Computed values

1. Cd₂GeAs₄(100) slab [Pnma], As-terminated, with Cd₂As beneath, from the bulk band edges: r²SCAN ionization energy 4.90 eV
2. Si₂N₂O (disilicon dinitride oxide) [Cmc2₁], V_O-N_O: r²SCAN (2+/1+) thermodynamic transition level above the valence band edge 0.24 eV, (1+/0) thermodynamic transition level above the valence band edge 1.13 eV, (0/1−) thermodynamic transition level above the valence band edge 1.47 eV, (1−/2−) thermodynamic transition level above the valence band edge 5.51 eV
3. HgCdS2 [Pmn21], S vacancy, site 2a at 0 0.08 0.62: HSE (remark: further charges may be stable) (2+/0) thermodynamic transition level above the valence band edge 0.95 eV, (2+/0) thermodynamic transition level below the conduction band edge 0.29 eV
4. Gd0.75La1.25Sn2O7 [Fd-3m], random alloy: r²SCAN mean nearest-neighbor Gd–O bond distance 2.48 Å, mean nearest-neighbor La–O bond distance 2.55 Å